When Na2Pb3S4 (space group C2/m) (temperature: 300) is calculated with Boltzmann equation in r²SCAN+rVV10, the mean κ_lat at room temperature obtained by solving the phonon Boltzmann equation with r2SCAN force constants is 1.01 W/m-K, the 300 K lattice thermal conductivity (LTC) in the lowest-κ direction from r2SCAN Boltzmann transport calculations is 0.68 W/m-K, the highest-to-lowest directional ratio of lattice thermal conductivity κ_l at room temperature obtained by solving the BTE with r2SCAN force constants is 1.87, the average relative linewidth ⟨Γ/ω⟩ at room temperature from the r2SCAN phonon Boltzmann equation is 7.39 % and the r2SCAN BTE coherent share of κ_lat at room temperature is 27.55 %.